| Compound | Space group | Method | Theoretical VBM–CBM gap [eV] |
|---|---|---|---|
| AcScTeO6 | P312 | HISS | 5.80 |
| K3ZnH5 | I4/mcm | HSE06@PBE | 4.79 |